DFT results

Cd-alloyed BaZrO3 perovskite with 1 Cd on the Ba sublattice per 8 formula units, stress-free cell, symmetry Pm; r²SCAN+rVV10 (remark: not checked against measurements); largest displacement of O from its ideal site 0.54 Å
Ruddlesden-Popper Sr5Ti4O13 supercell (2 f.u.) in which Pb replaces 1 of the Sr atoms, SG P1, stress = 0; r²SCAN+rVV10 (remark: not checked against measurements); largest displacement of O from its ideal site 0.18 Å